We ran r2SCAN on Pd5Sn7 (I4mm) and found that its density of states within about 0.4 eV of the Fermi level is 0.350 states/eV per atom.

When AlW4Se8 (#216) is calculated with GFN1-xTB (tight binding), the density of states within about 0.4 eV of the Fermi level is 0.616 states/eV per atom.

We ran HSE06 on substitutional scandium on the nickel site in CaF2-type NiSi2 (1 in 8) and found that its density of states within about 0.4 eV of the Fermi level is 0.241 states/eV per atom.

When Sc6RuCo (I4/mmm) is calculated with HSE06, the density of states within about 0.4 eV of the Fermi level is 0.526 states/eV per atom, the spin polarisation near the Fermi level is 60.60 % and the largest spin moment on one atom is 1.577 μB.